diamond cubic Si (space group Fd-3m), Pd on Si's site, charge +1, spin 1/2, about C3v symmetry, nucleus: Si with 4 Si at 2.35 to 2.37 Å, 7.83 Å from the atom with the most spin, mean of 3 alike
functional: HSE06 hybrid DFT
remark: the isotropic part lacks core polarization
principal ²⁹Si hyperfine value (smallest in size): -4.99 MHz
principal ²⁹Si hyperfine value (middle in size): -5.25 MHz
principal ²⁹Si hyperfine value (largest in size): -10.1 MHz